LAK on r2SCAN geometries gives an O atom (neighbours Ga at 1.82 Å (which has 3 O), Zn at 2.00 Å (4 O), In at 2.11 Å (5 O); 2.86 Å from the defect) at an O vacancy holding one H (charge 0; as H on metal; the missing O was bonded to 1 In, 2 Ga and 1 Zn; nearest metals Ga at 1.9 Å, Zn at 2.1 Å, Ga at 2.5 Å, In at 2.7 Å and Ga at 3.3 Å) in non-crystalline In–Ga–Zn oxide with [In]:[Ga]:[Zn] = 2:3:1 (remark: not checked against measurements; a learned potential made the glass; it may ionize in a larger cell; this form is never the stable one in HSE06) a ¹⁷O isotropic hfcc of -56.1 MHz, a smallest-magnitude principal value of the ¹⁷O hyperfine tensor of -48.8 MHz, an intermediate-magnitude principal component of the oxygen-17 hyperfine interaction of -49.0 MHz and a principal value of A(¹⁷O) with the largest magnitude of -70.5 MHz.

r2SCAN meta-GGA predicts that an O atom (neighbours Zn at 1.94 Å (which has 4 O), Zn at 2.13 Å (4 O), In at 2.17 Å (4 O), In at 2.17 Å (5 O); 5.19 Å from the defect) at an O vacancy (charge +1; the missing O was bonded to 1 In, 1 Ga and 2 Zn; nearest metals Ga at 2.0 Å, In at 2.1 Å, Zn at 2.7 Å, Zn at 2.8 Å and In at 3.3 Å) in amorphous InGaZnO4 of low density (4.75 g/cm³) (remark: not checked against measurements; a learned potential made the glass; this form is never the stable one in HSE06) has a ¹⁷O isotropic hfcc of -68.2 MHz, a smallest-magnitude principal value of the ¹⁷O hyperfine tensor of -58.0 MHz, an intermediate-magnitude principal component of the oxygen-17 hyperfine interaction of -58.1 MHz and a principal value of A(¹⁷O) with the largest magnitude of -88.6 MHz.

r2SCAN meta-GGA predicts that an O atom (neighbours Ga at 1.85 Å (which has 4 O), Ga at 1.90 Å (3 O), Zn at 1.91 Å (3 O); 2.63 Å from the defect) at an O vacancy with one H 3.4 Å away (charge 0; as H on metal; the missing O was bonded to 1 Ga and 3 Zn; the metals nearest to the vacant site are Zn at 1.7 Å, Ga at 1.8 Å, Zn at 2.0 Å, In at 3.2 Å and Ga at 3.5 Å) in non-crystalline In–Ga–Zn oxide with [In]:[Ga]:[Zn] = 3:2:1 (remark: not checked against measurements; a learned potential made the glass; this form is never the stable one in HSE06) has a ¹⁷O isotropic hfcc of -41.6 MHz, a smallest-magnitude principal value of the ¹⁷O hyperfine tensor of -29.5 MHz, an intermediate-magnitude principal component of the oxygen-17 hyperfine interaction of -29.6 MHz and a principal value of A(¹⁷O) with the largest magnitude of -65.7 MHz.

r2SCAN meta-GGA predicts that an O atom (neighbours Ga at 1.86 Å (which has 4 O), Ga at 1.89 Å (5 O), In at 2.08 Å (4 O); 3.21 Å from the defect) at an O vacancy holding one H (charge 0; as H on metal; the missing O was bonded to 1 In and 2 Ga; nearest metals Ga at 1.7 Å, Ga at 2.1 Å, In at 3.0 Å, Ga at 3.2 Å and Ga at 3.3 Å) in non-crystalline In–Ga–Zn oxide with [In]:[Ga]:[Zn] = 1:4:1 (remark: not checked against measurements; a learned potential made the glass; it may ionize in a larger cell; this form is never the stable one in HSE06) has a ¹⁷O isotropic hfcc of -52.3 MHz, a smallest-magnitude principal value of the ¹⁷O hyperfine tensor of -42.9 MHz, an intermediate-magnitude principal component of the oxygen-17 hyperfine interaction of -43.2 MHz and a principal value of A(¹⁷O) with the largest magnitude of -70.8 MHz.